Computed values

DFT-PBEsol predicts that Ti8N4O (space group P-4m2) has a density of states within about 0.4 eV of the Fermi level of 0.593 states/eV per atom.
DFT-r2SCAN gives the (101) surface plane of ordered Hf0.5Ti1.5Mn (space group P4/mmm) (8.6 Å thick film) (remark: doubtful) a work function of 3.72 eV.
DFT-r2SCAN predicts that Ca4Bi4O8ICl3 (space group Cm) has a volume of 19.8 Å³ per atom.
DFT-HSE06 predicts that the (10-10) surface plane of MgHf2Pt4Zn (space group R-3m) (5.2 Å thick film) (remark: doubtful) has a density of states within about 0.2 eV of the Fermi level of 0.348 states/eV per atom.
DFT-PBEsol gives Zr6CN3 (space group C2) a longitudinal speed of sound in a polycrystal of 7.122 km/s, a transverse speed of sound in a polycrystal of 4.186 km/s and an elastic Debye temperature of 565.6 K.
HSE06+D3 predicts that a nanosheet of ZrSn3S7Se (space group Pm) (layer count 1) has a cleavage energy of 0.21 J/m².
PET-OMat-S (machine-learned potential) gives a S-for-P substitution (SP) in BaPdP (space group P213) (on 1 of 16 sublattice sites) a substitution energy of -0.56 eV.
mBJ predicts that La3ScAl4O12 (space group Im-3m) has a mean electron mass of 1.83 electron masses.
DFT-r2SCAN gives CaBiTeSeBr (space group C2/m) a volume of 34.1 Å³ per atom.
vdW-DF3-opt1 gives CuZnCdInS4 (space group I-4) an energy of formation of -0.69 eV per atom.
SevenNet-l3i5 (machine-learned potential) gives the (0001) surface of ZrCu3 (space group P63/mmc) (4.2 Å film) a surface energy of 1.46 J/m².
DFT-PBEsol predicts that the (001) surface of K2MoO2S2 (space group C2/c) (8.2 Å film) has a computed smallest direct gap of 2.474 eV.